## intermetallic In3PtSn8 (Pm-3m, no. 221)
r²SCAN+SOC results
remark: doubtful
density of states within about 0.4 eV of the Fermi level: 0.371 states/eV per atom

## Ni2YGeAs (Fmm2, no. 42)
r2SCAN results
density of states within about 0.4 eV of the Fermi level: 0.501 states/eV per atom

## intermetallic BaMgAu2Zn2 (C2/m, no. 12)
SOGGA results
density of states within about 0.4 eV of the Fermi level: 0.446 states/eV per atom

## NbWS2Te2 (Cm, no. 8)
vdW-DF-cx results
density of states within about 0.4 eV of the Fermi level: 0.464 states/eV per atom